Q: What does r²SCAN with semicore states give for an O atom (bonded to 2 In and 1 Ga at 1.85 to 2.14 Å) in a-InGaZnO4 (low density, 5.24 g/cc) (defect-free, quenched sample 4) (remark: such values missed their lab check; a learned potential made the glass; the sign means little, as η is near 1)?
A: The ¹⁷O QCC (C_Q) is -3.33 MHz.